monoclinic CdH4P2O4 [C2/c] / r²SCAN+rVV10 / exfoliation energy 14.2 meV/Å² / exfoliation energy 23 meV/atom / layer ionisation energy 6.37 eV / layer electron affinity 1.11 eV
rhombohedral GaSbO3 [R-3] / r²SCAN+rVV10 / exfoliation energy 15.4 meV/Å² / exfoliation energy 34 meV/atom / layer ionisation energy 5.80 eV
trigonal IrSF [P3m1] / r²SCAN+rVV10 / exfoliation energy 26.2 meV/Å² / exfoliation energy 85 meV/atom / layer step in vacuum level 0.94 eV / layer thickness between outermost nuclei 2.32 Å
triclinic CdC12N2H10Br2 [P-1] / r²SCAN+rVV10 / exfoliation energy 18.6 meV/Å² / exfoliation energy 37 meV/atom / layer ionisation energy 5.28 eV / layer electron affinity 3.63 eV
monoclinic VRh2Te6 [C2/m] / r²SCAN+rVV10 / exfoliation energy 23.0 meV/Å² / exfoliation energy 91 meV/atom / exfoliation energy from a better stacking 23.4 meV/Å²
orthorhombic GaTeCl [Pnnm] / r²SCAN+rVV10 / exfoliation energy 15.5 meV/Å² / exfoliation energy 62 meV/atom / layer ionisation energy 6.81 eV
monoclinic Pb8O13P2 [C2/m] / r²SCAN+rVV10 / exfoliation energy 49.5 meV/Å² / exfoliation energy 58 meV/atom / exfoliation energy without relaxing the layer 73.0 meV/Å²
tetragonal WCu2S4 [P-42m] / r²SCAN+rVV10 / exfoliation energy 17.5 meV/Å² / exfoliation energy 72 meV/atom / exfoliation energy from a better stacking 19.1 meV/Å²
monoclinic ordered Zr0.5Ti0.5S2 [P2/m] / r²SCAN+rVV10 / exfoliation energy 19.6 meV/Å² / exfoliation energy 71 meV/atom / layer ionisation energy 6.45 eV / layer electron affinity 5.73 eV
monoclinic C10H18N2O6Zn2 [P2_1/c] / r²SCAN+rVV10 / exfoliation energy 42.9 meV/Å² / exfoliation energy 47 meV/atom / exfoliation energy without relaxing the layer 55.2 meV/Å² / layer ionisation energy 6.46 eV / layer electron affinity 2.30 eV
monoclinic Pt2SrBa3 [C2/m] / r²SCAN+rVV10 / exfoliation energy 34.2 meV/Å² / exfoliation energy 200 meV/atom / layer states at Fermi level 0.77 per eV per atom / layer work function 2.65 eV / layer net moment 0.61 μB per formula unit
monoclinic C5H8NO4Tl [P2_1] / r²SCAN+rVV10 / exfoliation energy 34.7 meV/Å² / exfoliation energy 23 meV/atom / layer ionisation energy 4.73 eV
monoclinic SrGe2I6 [C2/m] / r²SCAN+rVV10 / exfoliation energy 11.2 meV/Å² / exfoliation energy 63 meV/atom / exfoliation energy from a better stacking 11.7 meV/Å²
Sc(NO3)3 [P21/c] / r²SCAN+rVV10 / exfoliation energy 16.9 meV/Å² / exfoliation energy 18 meV/atom / layer ionisation energy 8.85 eV / layer electron affinity 5.17 eV / layer thickness between outermost nuclei 10.11 Å
monoclinic Nb3FeSe8S2 [Pm] / r²SCAN+rVV10 / exfoliation energy 25.1 meV/Å² / exfoliation energy 65 meV/atom / layer states at Fermi level 0.27 per eV per atom / layer step in vacuum level 0.04 eV / layer net moment 2.01 μB per formula unit
Ta2NiSe5 [Cmcm] / r²SCAN+rVV10 / exfoliation energy 20.3 meV/Å² / exfoliation energy 69 meV/atom / layer states at Fermi level 0.20 per eV per atom / layer band overlap 0.06 eV / layer work function 5.11 eV
trigonal Nb2CuS4 [P3m1] / r²SCAN+rVV10 / exfoliation energy 24.6 meV/Å² / exfoliation energy 35 meV/atom / exfoliation energy from a better stacking 26.7 meV/Å² / layer states at Fermi level 0.34 per eV per atom / layer step in vacuum level 0.09 eV
monoclinic C4H8CaO10P2 [P2/c] / r²SCAN+rVV10 / exfoliation energy 29.0 meV/Å² / exfoliation energy 23 meV/atom / exfoliation energy without relaxing the layer 54.9 meV/Å² / layer ionisation energy 7.87 eV
orthorhombic NiCa2Sr [Cmcm] / r²SCAN+rVV10 / exfoliation energy 56.8 meV/Å² / exfoliation energy 279 meV/atom / layer states at Fermi level 0.76 per eV per atom / layer work function 2.77 eV / layer thickness between outermost nuclei 4.61 Å
trigonal PtS2O6F2 [P-3] / r²SCAN+rVV10 / exfoliation energy 12.3 meV/Å² / exfoliation energy 24 meV/atom / exfoliation energy from a better stacking 12.6 meV/Å²
rhombohedral ZnNiBa2 [R3m] / r²SCAN+rVV10 / exfoliation energy 37.1 meV/Å² / exfoliation energy 153 meV/atom / layer states at Fermi level 0.97 per eV per atom / layer work function 2.74 eV / layer thickness between outermost nuclei 4.17 Å
FeNb2Se6 [C2/m] / r²SCAN+rVV10 / exfoliation energy 22.2 meV/Å² / exfoliation energy 77 meV/atom / layer states at Fermi level 0.16 per eV per atom / layer work function 5.13 eV / layer net moment 2.4 μB per formula unit
orthorhombic PaRbF6 [Cmme] / r²SCAN+rVV10 / exfoliation energy 5.6 meV/Å² / exfoliation energy 19 meV/atom / exfoliation energy from a better stacking 15.0 meV/Å²
monoclinic NbTe3 [P2_1/m] / r²SCAN+rVV10 / exfoliation energy 27.5 meV/Å² / exfoliation energy 75 meV/atom / layer states at Fermi level 0.37 per eV per atom / layer work function 4.42 eV / layer thickness between outermost nuclei 6.67 Å